First-principles data

Task: estimate the DFT (r2SCAN) result for SrCaAu2Ge2 in #164.
Answer: intensity reflection coefficient at 450 nm 53 %, intensity reflection coefficient at 550 nm 46 %, intensity reflection coefficient at 633 nm 55 % and intensity reflection coefficient at 650 nm 56 %

Q: What does r2SCAN+rVV10 give for Cs5NbS4Br2 in #38?
A: The mean Bader charge on cesium atoms is 0.82 e, the mean Bader charge on niobium atoms is 1.96 e, the mean Bader charge on sulfur atoms is -1.11 e and the mean Bader charge on bromine atoms is -0.83 e.

Task: estimate the r2SCAN+U result for Li2Ni2PdO6 in #12.
Answer: mean Bader charge on lithium atoms 0.91 e, mean Bader charge on nickel atoms 1.44 e, mean Bader charge on palladium atoms 1.48 e and mean Bader charge on oxygen atoms -1.03 e

Task: estimate the DFT (r2SCAN) result for Hf5Co4Cu in #123.
Answer: magnetisation μ0M 0.25 T and spin polarization at the Fermi level 47 %

Task: estimate the DFT (r2SCAN) result for ZrFeAs2 in #129.
Answer: Néel temperature TN 837 K, TMF 1790 K, Weiss temperature θW 1790 K and energy span of the magnon dispersion 584 meV

Q: What does DFT (r2SCAN) give for NdPt2B in #180?
A: The mean Nd Bader volume is 17.6 Å³, the mean Pt Bader volume is 21.9 Å³ and the mean B Bader volume is 7.3 Å³.

Q: What does DFT (r2SCAN) give for Sr2Ca3Ag4 in #14?
A: The partial DOS of Sr 4d states at EF per eV and Sr atom is 0.62, the partial DOS of Ca 3d states at EF per eV and Ca atom is 0.47 and the partial DOS of Ag 4d states at EF per eV and Ag atom is 0.024.

Task: estimate the DFT (r2SCAN) result for Zr3Rh2In3 in #189.
Answer: ħω_p (intraband, unscreened) 3.48 eV, unscreened plasma energy (minimum over polarisation directions) 2.55 eV, energy of the lowest-lying plasmon 14.14 eV, plasmonic quality factor −ε1/ε2 at 633 nm 0.00, opaque-surface solar absorptance α_sol 42 % and daylight transmission at 10 nm thickness 21 %